Q: What does r²SCAN+rVV10 give for BaRhZn$_{3}$ in No. 74?
A: The total magnetic moment per atom is 0.00 Bohr magnetons per atom.

Task: estimate the HSE06 result for Hg4BeSe5 in I-4.
Answer: total magnetic moment per atom 0.00 Bohr magnetons per atom

Task: estimate the r²SCAN+U result for Ti$_{7}$VSi$_{8}$O$_{28}$ in No. 5 (remark: the magnetic order is undecided).
Answer: total magnetic moment per atom 0.00 Bohr magnetons per atom

Task: estimate the r²SCAN+rVV10 result for K$_{2}$NaInAs$_{2}$ in No. 72.
Answer: total magnetic moment per atom 0.00 Bohr magnetons per atom

Task: estimate the r2SCAN result for NiRh3Al4 in P4/mmm.
Answer: total magnetic moment per atom 0.00 Bohr magnetons per atom

Q: What does r²SCAN+rVV10 give for BiCu3Se4 in I-42m?
A: The total magnetic moment per atom is 0.00 Bohr magnetons per atom.

Task: estimate the r2SCAN result for strontium metaplumbate in No. 2.
Answer: total magnetic moment per atom 0.00 Bohr magnetons per atom

Task: estimate the r²SCAN+rVV10 result for Ge$_{4}$Se$_{3}$S in No. 31.
Answer: total magnetic moment per atom 0.00 Bohr magnetons per atom

Q: What does r2SCAN give for Sr$_{8}$Al$_{11}$MoO$_{24}$Se$_{2}$ in No. 1 (remark: the magnetic order is undecided)?
A: The total magnetic moment per atom is 0.07 Bohr magnetons per atom.

Q: What does HSE06+D3 give for AgCuCdGeSe$_{4}$ in No. 82?
A: The total magnetic moment per atom is 0.00 Bohr magnetons per atom.

Task: estimate the r2SCAN result for Ho$_{6}$P$_{5}$ in No. 12 (remark: 4f moments left out).
Answer: total magnetic moment per atom 0.00 Bohr magnetons per atom

Q: What does HSE06 give for BaSr$_{2}$(PO$_{4}$)$_{2}$ in No. 160?
A: The total magnetic moment per atom is 0.00 Bohr magnetons per atom.

Task: estimate the r²SCAN+rVV10 result for AgHg$_{2}$BS$_{4}$ in No. 82.
Answer: total magnetic moment per atom 0.00 Bohr magnetons per atom

Task: estimate the r²SCAN+U+rVV10 result for NiAl2O4 in Imma.
Answer: total magnetic moment per atom 0.00 Bohr magnetons per atom

Task: estimate the r2SCAN result for Ti13O22 in P-1 (remark: the magnetic order is undecided).
Answer: total magnetic moment per atom 0.23 Bohr magnetons per atom

Task: estimate the r2SCAN result for lithium calcium orthosilicate in No. 121.
Answer: total magnetic moment per atom 0.00 Bohr magnetons per atom

Task: estimate the r2SCAN result for ScHf3N in Pmn21.
Answer: total magnetic moment per atom 0.00 Bohr magnetons per atom

Q: What does r2SCAN give for Gd$_{2}$WO$_{6}$ in No. 19 (remark: the magnetic order is undecided)?
A: The total magnetic moment per atom is 0.00 Bohr magnetons per atom.

Task: estimate the B3LYP result for Pb$_{7}$PtZr$_{8}$O$_{24}$ in No. 1.
Answer: total magnetic moment per atom 0.00 Bohr magnetons per atom

Q: What does r2SCAN give for GeSiTe3 in P-31m?
A: The total magnetic moment per atom is 0.00 Bohr magnetons per atom.

Task: estimate the r2SCAN result for Cs$_{2}$CuNbS$_{4}$ in No. 70.
Answer: total magnetic moment per atom 0.00 Bohr magnetons per atom

Task: estimate the r2SCAN result for Zr$_{5}$Ir$_{3}$ in No. 178.
Answer: total magnetic moment per atom 0.00 Bohr magnetons per atom

Q: What does r2SCAN give for L12 YPt$_{3}$ in No. 221?
A: The total magnetic moment per atom is 0.00 Bohr magnetons per atom.

Q: What does r2SCAN give for Sr2ZnAsN in P21/m?
A: The total magnetic moment per atom is 0.00 Bohr magnetons per atom.